DFT results

Compound  Symmetry  System  Functional  E_vac − E_VBM [eV]
NbP4O12(110) surface  Pbcn  -  r2SCAN  7.98
IrPSe  P213  (100) surface  r2SCAN+rVV10  5.30
copper selenide (Cu2Se)  P21/c  (100) surface plane  r2SCAN+rVV10  4.65
LaAlF6  R-3m  (11-20) surface  r2SCAN  9.52
ordered BeGe0.5Si0.5N2(010) surface  Pc  -  r2SCAN  5.71
CdIn2SiTe4(110) surface  I-42m  -  r2SCAN  4.41
CO2  P42/mnm  (101) surface  r2SCAN  9.17
silver bismuth selenide (AgBiSe2)  Fd-3m  (100) surface plane  r2SCAN+rVV10  4.62
vanadium sulfide (VS3)  P21/m  (001) surface plane  r2SCAN+rVV10  5.21
Te2Se4  P-1  (010) surface  r2SCAN+rVV10  5.17
TaBO4(114) surface  I41/a  -  r2SCAN  8.96
WTeSe(0001) surface  P-3m1  -  r2SCAN+rVV10  5.47
GaSiPN4(11-20) surface  R-3  -  r2SCAN  5.55
potassium actinium sulfide (KAcS2)  I41/amd  (100) surface plane  r2SCAN+rVV10  4.79
Be7SiN6(0001) surface  R-3m  -  r2SCAN  5.51
LuAlTeO6  P312  (11-22) surface  r2SCAN  6.77
InSbO3(001) surface  Pnma  -  r2SCAN  5.73
mercury zinc beryllium telluride (HgZn2Be7Te10)  C2  (101) surface plane  r2SCAN+rVV10  5.39
lithium nickel titanium oxide (Li4Ni3Ti2O9)  C2/m  (101) surface plane  r2SCAN  4.86
strontium zirconium oxide (Sr2ZrO4)  Pbca  (001) surface plane  r2SCAN  4.33
Cs2BiTe2I(01-12) surface  P-3m1  -  r2SCAN+rVV10  4.43
lead selenide (PbSe3)  P-421m  (301) surface plane  r2SCAN+rVV10  5.19
BSBr(001) surface  P212121  -  r2SCAN+rVV10  6.65
Cs4GaAlSb4  Pnma  (210) surface  r2SCAN  3.26
(C2H6)(CH4)(HCl)2(PCl2F)  P-1  (100) surface plane  r2SCAN+rVV10  7.15
rubidium copper hafnium sulfide (RbCuHfS3)  Cmcm  (010) surface plane  r2SCAN  1.66
magnesium copper antimonide (MgCuSb)  I-4c2  (001) surface plane  r2SCAN+rVV10  4.18
CuAl3As2Te2(001) surface  P-4m2  -  r2SCAN  5.60
technetium fluoride (TcF4)  I4/mmm  (001) surface plane  r2SCAN+rVV10  8.86
FeTaO4  P21/c  (011) surface  r2SCAN+U  7.68
CsNaY3(O2)F9  P-6m2  (0001) surface  r2SCAN+rVV10  6.03
aluminum tin fluoride (AlSnF5)  P21  (001) surface plane  r2SCAN  7.17